We ran transition-state theory on HSE06-D3(BJ)//r2SCAN+rVV10 on the reaction Hf(NEtMe)4 → HfC12H32N4(H)* (in which the surface's O-H bond parts, with what it took from the surface in brackets; Hf(NEtMe)4 = tetrakis(ethylmethylamido)hafnium) at a full inhibitor layer of butylphosphonic acid (bound by BuPO3H2 + OH* → PC4H10O3* + H2O; 3.3 per nm²) on amorphous HfO2 with 6.7 OH per nm² (1.19 nm² cell, gas at 10 Pa) (remark: not checked against measurements; an unconfirmed saddle; one patch of a glass that a learned potential made; the product can fall back, so it assumes a further step that takes 1 s; with estimated vibrations) and found that its log10 of the net rate per site in s⁻¹ at 150 °C, ignoring competing reactions is -20.1, its log10 of the net rate per site in s⁻¹ at 250 °C, ignoring competing reactions is -19.8 and its log10 of the net rate per site in s⁻¹ at 350 °C, ignoring competing reactions is -19.5.